First-principles data

crystal	space group	theory	result
lutetium cobalt germanide (Lu5Co4Ge10)	P4/mbm	DFT-r2SCAN	electrons per atom (filled shells, Ge 4s) 1.3; band centre from the Fermi level (filled shells, Ge 4s) -8.90 eV; electrons per atom (filled shells, Ge 4p) 2.8; band centre from the Fermi level (filled shells, Ge 4p) -3.45 eV
lanthanum cobalt copper germanide (LaCoCuGe2)	I-4m2	DFT-r2SCAN	electrons per atom (filled shells, Cu 3d) 9.7; band centre from the Fermi level (filled shells, Cu 3d) -3.57 eV; electrons per atom (filled shells, Ge 4s) 1.4; band centre from the Fermi level (filled shells, Ge 4s) -9.05 eV; electrons per atom (filled shells, Ge 4p) 3.1; band centre from the Fermi level (filled shells, Ge 4p) -3.20 eV
Y2Co2SnC	Immm	DFT-r2SCAN	electrons per atom (filled shells, Sn 5p) 3.2; band centre from the Fermi level (filled shells, Sn 5p) -3.10 eV; electrons per atom (filled shells, C 2p) 3.3; band centre from the Fermi level (filled shells, C 2p) -4.13 eV
BaMnP2O7	P-1	r²SCAN+U	electrons per atom (filled shells, Ba 5p) 6.0; band centre from the valence band top (filled shells, Ba 5p) -11.13 eV; electrons per atom (filled shells, Mn 3d) 5.2; band centre from the valence band top (filled shells, Mn 3d) -2.19 eV; electrons per atom (filled shells, P 3p) 1.1; band centre from the valence band top (filled shells, P 3p) -6.20 eV